With r2SCAN+rVV10 with HSE06 band edges, we obtain for manganese at an interstitial site in 2H-molybdenum(IV) selenide (remark: a lower state may be missing) a 0–0 transition energy for hole capture starting from charge state +1 of 0.94 eV, a d_FC (hole capture, initial charge state +1) of 0.03 eV and a full width at half maximum of the emission band at room temperature for hole capture at charge +1 of 0.10 eV.
With rev-vdW-DF2, we obtain for the reaction Al(C2H5)* + H* → Al* + C2H6* on Al/Cu-terminated θ-CuAl2(101) (remark: this method missed its lab check) a ΔE‡ from the separately adsorbed reactants of 1.49 eV.
Calculations on the band of the O-H stretch of weakly hydrogen-bonded OH bonded to Si (the higher in wavenumber of 2 such; 2 modes per cell) at the reacting site before the step Zr-O-H* + HfCl4 → Zr-O-HfCl3* + HCl (earlier: ZrCl4 binds at O-H and loses Cl as HCl, then H2O replaces the grafted group's Cl with OH, releasing HCl (three times)) on α-cristobalite SiO2(101) with 4.9 single silanols per nm² (1.6 nm² cell) with rev-vdW-DF2 (remark: not checked against measurements) yield an I_IR per cell (E ⊥ surface) of 16 km/mol.
With PBEsol, we obtain for a 3-atom Zn cluster on monolayer 1T-HfS2 (lowest form found, unreacted with the surface) (remark: the same calculation in r2SCAN+rVV10 missed its lab check; the flat form isn't level) an energy gain per atom on clustering of isolated adatoms (positive if clustering is favourable) of 0.57 eV, a detachment energy of one atom to an isolated adatom of 1.18 eV, an energy per metal atom referenced to the bulk phase of the metal of 0.78 eV and a binding energy per atom relative to free atoms (positive = bound) of 0.80 eV.
Calculations on the aqueous equilibrium [Ce(C2HO4)(H2O)7]²⁺ ⇌ [Ce(C2O4)(H2O)7]⁺ + H⁺ (ligand, in any protonation state: oxalate) with ωB97M-V/SMD//B3LYP-D4 with 12 explicit outer waters (remark: this method missed its lab check; the method's mean absolute error on like measurements is 1.6 log units) yield an acid dissociation exponent at 25 °C of 0.5 and a standard free energy of reaction (ΔG°_r, 25 °C) of 3.1 kJ/mol.
Calculations on an O atom (bonded to 1 In and 3 Zn; 3.33 Å from the defect) at an O vacancy holding two H (charge +2; as one H on metal and a hydroxyl; the missing O was bonded to 2 In and 1 Zn; nearest metals Zn at 1.9 Å, In at 2.0 Å, In at 2.0 Å, In at 3.2 Å and Zn at 3.9 Å) in In-Zn-O in the amorphous phase (In:Zn at. ratio 1:2) with r²SCAN (remark: such values missed their lab check; a learned potential made the glass) yield an oxygen-17 quadrupolar coupling C_Q of 2.53 MHz and an electric-field-gradient (EFG) asymmetry η of 0.70.
Calculations on an N atom (in C12H33HfN4; bonded to 2 C and Hf; one of 2 alike) of reacted Hf(NEtMe)4 (turned into C12H33HfN4 (with H from the slab, on O and Zr)) on hydroxylated monoclinic ZrO2(-111), with 4.5 bridging OH per nm² (coverage 0.75 per nm²) with r2SCAN ΔSCF on r2SCAN+rVV10 geometries (remark: not checked against measurements; other products may be lower) yield an initial-state N 1s CLS (ref. N bound to 2 C and Hf in TEMAH gas) of 0.38 eV.
With r2SCAN with half a core hole, we obtain for an O atom (of a hydroxyl; neighbours Zn at 1.94 Å (which has 4 O), In at 2.29 Å (5 O), In at 2.33 Å (6 O); H at 0.969 Å; 0.97 Å from the defect) at interstitial H (charge +1; as a hydroxyl; nearest metals Zn at 2.3 Å, Zn at 2.5 Å, In at 2.6 Å, In at 2.8 Å and In at 2.8 Å) in amorphous In-Ga-Zn oxide (In:Ga:Zn = 3:1:1) (1 eV broadening, energy scale calibrated to ZnO's measured peak) (remark: such values missed their lab check; a learned potential made the glass; includes a lasting rearrangement of the glass) an O K-edge absorption threshold (taken at a cross-section of 0.25 Mb) of 533.43 eV, a centre of gravity of the oxygen K-edge X-ray absorption spectrum over 528–548 eV of 540.14 eV, a photon energy of the 1st of 3 absorption maxima at the oxygen K edge of 535.8 eV, an O K-edge absorption peak energy (2nd of 3 peaks) of 538.1 eV and an O K-edge XANES peak position (peak 3 of 3) of 545.6 eV.
Calculations on P penetration into W(110) (phosphorus at 1.8 atoms/nm², surface-to-subsurface, from the lowest-energy surface site to the lowest-energy site 2.15–4.3 Å deep) with r2SCAN+rVV10 on rescaled rev-vdW-DF2 geometries (remark: not checked against measurements; the saddle leads to a state with a displaced host atom) yield an overall ΔE‡ (no ZPE correction) of 8.98 eV.
Calculations on a complex of nitrogen replacing oxygen and an yttrium monovacancy in cubic yttrium sesquioxide (Ia-3, no. 206) (charge -3, C1 symmetry, local vibrational mode: the only one found about its light atoms) with HSE06 at r2SCAN's lattice (remark: its lab check passed, but had no case like this; may lie within the host's longitudinal optical band) yield a harmonic vibrational frequency of 629 cm-1.
Calculations on the Mn solute atom at the (111) surface of cubic elemental rhodium (Fm-3m, no. 225) (surface: vicinal (332) (unreconstructed), step: B (close-packed, triangular microfacet), terrace width: 12.3 Å, line density: 1 Mn/8.0 Å of step, site: substitutional Mn_Rh (top layer, mid-terrace)) with RPBE on rescaled PBEsol geometries yield an atomic magnetic moment of manganese of 3.7 μ_B.
Calculations on nitrogen substituting for oxygen together with added hydrogen near the amorphous Al2O3/amorphous InGaZnO4 interface (within non-crystalline Al2O3, 2.7 Å from interface no. 1) with TASK (remark: one site in one model; a metastable level in HSE06; the passivant doesn't stay bonded at the defect; includes a wider rearrangement of the stack; an unsure charge correction; its depth differs with its charge; the same calculation in HSE06 missed its lab check) yield an E_t − E_v (+5/+4), a-InGaZnO4 of 1.58 eV and an E_t − E_v (+4/+3), a-InGaZnO4 of 1.18 eV.
Calculations on the surface reaction Al(CH3)2Cl(ads) → Al(CH3)2(ads) + Cl(ads) on Al/Rh-terminated RhAl(110) initially covered with PF3 at 3.0 per nm² (1.01 nm² surface supercell) with optB88-vdW//rev-vdW-DF2 (remark: the same calculation in rev-vdW-DF2 missed its lab check on clean surfaces' barriers; the saddle has no imaginary mode on a rigid slab) yield a forward barrier E_a,fwd, referenced to the adsorbed reactant of 0.17 eV, an apparent activation barrier, referenced to the gas-phase reactant of -1.23 eV and an E_TS(covered) − E_TS(clean), both relative to the gas phase of 0.22 eV.
Calculations on magnesium diffusion via vacancies in cubic columbium carbide (Fm-3m, no. 225) (replacing niobium, with a niobium-site vacancy as its partner) with RPBE on r2SCAN geometries (remark: the same calculation in r2SCAN missed its lab check; the ideal crystal is unstable in this method) yield an activation energy for diffusion with a frozen-in vacancy concentration of 4.92 eV.
With RPBE//rev-vdW-DF2, we obtain for the decomposition of surface-bound CH3OH to surface-bound CH2OH and H on Ru(0001) with 2.9 coadsorbed CH2CHCH2 per nm² (1.02 nm² surface supercell) a forward barrier E_a,fwd, referenced to the adsorbed reactant of 1.35 eV and a reverse barrier height, E_b,rev, from products at infinite separation on the surface of 0.85 eV.
Calculations on the band of the Zn-O stretch of O bonded to Ga, In and Zn (mixed with the In-O stretch of O bonded to Ga, In and Zn; skeletal bend at Ga bonded to five O; one mode per cell) at the reacting site after the step O-H* + ZnEt2 → O-ZnEt* + C2H6 on a-InGaZnO4 (6.9 OH/nm²) (1.2 nm² supercell) with PBEsol (remark: one small patch, and a learned potential made the glass; the product may have lower forms) yield an average interatomic distance in the bonds that stretch of 1.869 Å.
With PBEsol on HSE06 geometries, we obtain for a complex of nitrogen replacing oxygen and zinc replacing aluminum in alpha-aluminum(III) oxide (q = +1, S = 1/2, approximately C1 symmetry) (remark: this charge is never the stable one) a N↑ − N↓ summed over all Al atoms of 0.02 electrons, a N↑ − N↓ summed over all N atoms of 0.61 electrons, a N↑ − N↓ summed over all O atoms of 0.32 electrons and a N↑ − N↓ summed over all Zn atoms of 0.04 electrons.
With r2SCAN+rVV10, we obtain for the reaction O-H* + Hf(NEtMe)4 → O-Hf(NEtMe)3* + HNEtMe (first ligand exchange) on hydroxylated monoclinic HfO2(-111), with 2.3 terminal OH, 2.3 bridging OH and 2.3 H2O per nm² (1.31 nm² surface cell) a TS bond length of the new H-N bond of 1.43 Å, a TS bond length of the new Hf-O bond of 2.22 Å, a saddle-point distance R(O···H) of the bond broken in the reaction of 1.11 Å and a saddle-point distance R(Hf···N) of the bond broken in the reaction of 2.15 Å.
Calculations on the gas-phase TaH(CH3O)4···BH3 adduct formed prior to ligand exchange to TaH2(CH3O)3 and BH2OCH3 (S = 0) with PBE0-D3(BJ)//ωB97X-D3(BJ) (remark: not checked against measurements) yield an enthalpy at 298 K with respect to the infinitely separated reactants of -174.1 kJ/mol.
Calculations on B at a vacancy trap on the V sublattice of trigonal divanadium nitride (P-31m, no. 162) (relative to the defect-free crystal, B adjacent to 1 N, B2H6 as B source and H2 as by-product, pure V as reservoir for the removed V) with r2SCAN+rVV10 on rescaled r2SCAN geometries (remark: not checked against measurements) yield a solution energy without ZPE correction of 3.19 eV and a solution energy including r2SCAN zero-point energy of 2.85 eV.
Calculations on an O atom (bonded to 1 Ga and 2 Zn; to 1 In, 1 Ga and 2 Zn without the defect; 3.04 Å from the defect) at two interstitial H from a split H2 (charge 0; as one H on metal and a hydroxyl; the metals nearest to either H are Zn at 1.7 Å, Zn at 1.8 Å, Zn at 2.2 Å, In at 2.6 Å and In at 2.8 Å) in a-In–Ga–Zn–O with cation ratio In:Ga:Zn = 2:1:3 with r²SCAN (remark: such values missed their lab check; a learned potential made the glass) yield an oxygen-17 quadrupolar coupling C_Q of 1.96 MHz and an electric-field-gradient (EFG) asymmetry η of 0.70.
With HSE06 on r2SCAN geometries, we obtain for an O atom (bonded to 1 In, 1 Ga and 1 Zn; 2.78 Å from the defect) at an O vacancy with one H 3.4 Å away (charge -1; as H on metal; the missing O was bonded to 1 Ga and 3 Zn; the metals nearest to the vacant site are Zn at 1.5 Å, Ga at 1.6 Å, Zn at 2.8 Å, Zn at 3.3 Å and Zn at 3.4 Å) in a-In–Ga–Zn–O with cation ratio In:Ga:Zn = 1:1:2 (remark: such values missed their lab check; a learned potential made the glass; metals trap two of the electrons, and in HSE06 such forms are almost never as stable as charge +1) an oxygen-17 quadrupolar coupling C_Q of 4.57 MHz.
Calculations on the adsorbed product of the step Si-H* + VOCl3 → Si-VOCl2* + HCl on silicon (100) surface in the 2×1 reconstruction with one hydrogen atom bonded to each dimer atom (areal coverage of 0.85 per square nanometer) with r2SCAN on r2SCAN+rVV10 geometries (remark: the product may have lower forms) yield an adsorbate-induced vacuum level shift relative to the adsorbate-free surface of 0.27 eV.
With r2SCAN+rVV10, we obtain for vacant O site near the junction of SiO2 with the (001) surface of Si (5.9 Å into the amorphous SiO2 from interface 1, total charge 0, reaction: Si-Si + HCl → Si-Cl + H-Si) (remark: one path at one site in one model; may include a change elsewhere in the stack; not checked against measurements) an E_IS − E(site⁰) − E(HCl, gas) of 0.08 eV, a transition-state energy, E_TS, with the bare neutral site and HCl in the gas phase as the energy zero of 2.03 eV and a final-state energy relative to the isolated neutral site and gas-phase HCl of 0.50 eV.